DFT results

FePtNi2 (I-4m2); MACE-MPA-0 (machine-learned potential); formation energy -0.17 eV/atom
Sc3CoIn (P63/mmc); PET-OMat-S (machine-learned potential); formation energy -0.33 eV/atom